Computed values

Calculations on Ru₅Ge (space group No. 10) (+1% uniaxial strain along [010]) with r2SCAN+SOC yield a DOS within ~0.2 eV of EF of 1.036 states/eV per atom, an E_strain of 1.024 meV per atom and a uniaxial normal stress (compression negative) of 2.412 GPa.

Calculations on HfPdAgSn (space group No. 216) with HSE06 hybrid DFT yield a DOS within ~0.2 eV of EF of 0.300 states/eV per atom, an average vF of 8.096 10⁵ m/s, a Voigt–Reuss–Hill shear modulus of 21.76 GPa, a VRH Young's modulus of 61.96 GPa, an elastic constant C11 of 137.8 GPa and an elastic constant C12 of 134.2 GPa.

Calculations on Mo₃CuAl₄ (space group No. 123) with r2SCAN+SOC yield a DOS within ~0.2 eV of EF of 0.542 states/eV per atom.

Calculations on Mn₂CoZn (space group No. 99) (-0.75% biaxial strain in the (100) plane) with DFT (PBEsol) (remark: doubtful) yield a DOS within ~0.2 eV of EF of 0.941 states/eV per atom, an average vF of 1.450 10⁵ m/s, a spin polarization around the Fermi energy of 63.54 %, a maximum atom-resolved spin moment of 2.208 μB, an E_strain of 0.741 meV per atom and an average in-plane normal stress (+ tensile, − compressive) of -1.292 GPa.

Calculations on Sc₃TiSn₂N₂ (space group No. 156) with HSE12 yield a DOS within ~0.2 eV of EF of 0.285 states/eV per atom.

With r2SCAN+rVV10, we obtain for Ti3ZnB4 (space group Pmmm) a DOS within ~0.2 eV of EF of 0.183 states/eV per atom.

Calculations on RuCoGa₂ (space group No. 123) (on the lattice of RuPtGa2) with WC yield a DOS within ~0.2 eV of EF of 0.679 states/eV per atom, an average vF of 3.544 10⁵ m/s, a spin polarization around the Fermi energy of -38.44 % and a maximum atom-resolved spin moment of 0.416 μB.

With AM05, we obtain for MgScCuP₂ (space group No. 156) a DOS within ~0.2 eV of EF of 0.094 states/eV per atom.

Calculations on MoRuNi2 (space group I4/mmm) with TM yield a DOS within ~0.2 eV of EF of 1.302 states/eV per atom and an average vF of 2.574 10⁵ m/s.

Calculations on SrMgZnGa₂ (space group No. 119) (-0.75% biaxial strain in the (110) plane) with mBEEF yield a DOS within ~0.2 eV of EF of 0.395 states/eV per atom, an E_strain of -1.386 meV per atom and an average in-plane normal stress (+ tensile, − compressive) of -1.141 GPa.

Calculations on molybdenum hemicarbide (Mo₂C) (space group No. 58) with DFT (PBEsol) yield a DOS within ~0.2 eV of EF of 0.560 states/eV per atom, a Drude ħω_p (rms average over x, y and z) of 6.086 eV and a mean ρ0 × λ over crystal directions of 7.588 10⁻¹⁶ Ω m².

Calculations on Sc₂AuGa₃ (space group No. 156) with r2SCAN meta-GGA yield a DOS within ~0.2 eV of EF of 0.224 states/eV per atom.

With PBEsol+D3, we obtain for blue gold (AuIn₂) (+1% biaxial strain in the (110) plane) a DOS within ~0.2 eV of EF of 0.333 states/eV per atom, an average vF of 11.74 10⁵ m/s, an E_strain of 0.634 meV per atom and an average in-plane normal stress (+ tensile, − compressive) of 0.817 GPa.

Calculations on HfTi₂O (space group No. 65) with DFT-LDA yield a DOS within ~0.2 eV of EF of 0.508 states/eV per atom and an average vF of 3.390 10⁵ m/s.

With LDA (VWN), we obtain for Ta₃C₂ (space group No. 167) a DOS within ~0.2 eV of EF of 0.481 states/eV per atom.

With r2SCAN meta-GGA, we obtain for ScAg₂Ga (space group No. 123) a DOS within ~0.2 eV of EF of 0.397 states/eV per atom, an average vF of 5.731 10⁵ m/s, a Drude ħω_p (rms average over x, y and z) of 4.886 eV, a basal-plane Drude plasma energy ħω_p of 5.475 eV, an intraband plasma energy for polarisation parallel to the c axis of 3.414 eV and a mean ρ0 × λ over crystal directions of 14.70 10⁻¹⁶ Ω m².

Calculations on KMnSe₂ (space group No. 119) (on the lattice of KMnTe2) with PBEsol+SOC yield a DOS within ~0.2 eV of EF of 0.499 states/eV per atom, a maximum atom-resolved spin moment of 3.731 μB and a maximum absolute m_orb over all atomic sites of 0.048 μB.

With HSE06 hybrid DFT, we obtain for NbTaSi₂C₄ (space group No. 156) (-2.4% uniaxial strain along [11-20]) a DOS within ~0.2 eV of EF of 0.278 states/eV per atom, an E_strain of 7.762 meV per atom and a uniaxial normal stress (compression negative) of -8.829 GPa.

Calculations on YNiHgGe2 (space group I-4m2) (+2.25% biaxial strain in the (001) plane) with r2SCAN-L yield a DOS within ~0.2 eV of EF of 0.283 states/eV per atom, an E_strain of 6.855 meV per atom and an average in-plane normal stress (+ tensile, − compressive) of 2.402 GPa.

Calculations on Ba₃InO (space group No. 221) (+1% biaxial strain in the (001) plane) with TM yield a DOS within ~0.2 eV of EF of 0.988 states/eV per atom, an E_strain of 1.047 meV per atom and an average in-plane normal stress (+ tensile, − compressive) of 0.514 GPa.

Calculations on AgCuAl (space group No. 69) with r2SCAN+rVV10 yield a DOS within ~0.2 eV of EF of 0.306 states/eV per atom.

Calculations on ScCuRhSi2 (space group I-4m2) with r2SCAN-L yield a DOS within ~0.2 eV of EF of 0.627 states/eV per atom.

Calculations on PdSn₂ (space group No. 225) with DFT-LDA yield a DOS within ~0.2 eV of EF of 0.379 states/eV per atom, an average vF of 9.677 10⁵ m/s, a Voigt–Reuss–Hill shear modulus of 23.23 GPa, a VRH Young's modulus of 64.72 GPa, an elastic constant C11 of 135.9 GPa and an elastic constant C12 of 83.20 GPa.

With PBEsol+SOC, we obtain for VPbO₂ (space group No. 166) a DOS within ~0.2 eV of EF of 0.915 states/eV per atom, a maximum atom-resolved spin moment of 1.665 μB and a maximum absolute m_orb over all atomic sites of 0.050 μB.

With r2SCAN meta-GGA, we obtain for Ta₂Ge₃ (space group No. 139) a DOS within ~0.2 eV of EF of 0.407 states/eV per atom, a Drude ħω_p (rms average over x, y and z) of 4.412 eV, a basal-plane Drude plasma energy ħω_p of 3.573 eV, an intraband plasma energy for polarisation parallel to the c axis of 5.734 eV, a mean ρ0 × λ over crystal directions of 15.92 10⁻¹⁶ Ω m² and an ab-plane ρ × λ of 21.77 10⁻¹⁶ Ω m².

With vdW-DF-cx, we obtain for IrPd2NiGe2 (space group P-4m2) a DOS within ~0.2 eV of EF of 0.425 states/eV per atom.

Calculations on LaIr₂B₂N (space group No. 139) with optB88-vdW yield a DOS within ~0.2 eV of EF of 0.172 states/eV per atom.

Calculations on InMnVH6 (space group P312) with DFT-LDA yield a DOS within ~0.2 eV of EF of 0.506 states/eV per atom and a maximum atom-resolved spin moment of 0.001 μB.

Calculations on TiWAl (space group No. 194) with HISS yield a DOS within ~0.2 eV of EF of 0.350 states/eV per atom.

With HSE06 hybrid DFT, we obtain for YPd₂Al₃ (space group No. 191) a DOS within ~0.2 eV of EF of 0.337 states/eV per atom.

With mBEEF, we obtain for Ru2Si (space group P-62m) a DOS within ~0.2 eV of EF of 0.601 states/eV per atom.

With DFT (PBEsol), we obtain for BaMgAg₂ (space group No. 166) a DOS within ~0.2 eV of EF of 0.533 states/eV per atom, an average vF of 5.835 10⁵ m/s, a Voigt–Reuss–Hill shear modulus of 17.70 GPa, a VRH Young's modulus of 45.66 GPa, an elastic constant C11 of 74.70 GPa and an elastic constant C12 of 32.23 GPa.